Compound, Symmetry, Case, Functional, Remark, Result
Fr2KYI6, Fm-3m, on the lattice of Fr2KYBr6, DFT-r2SCAN, without LO-TO splitting, top zone-centre optical mode 239 cm-1
Sr2Pd2Ag, Immm, -, TPSS, -, N(E) within ~0.2 eV of EF 0.337 states/eV per atom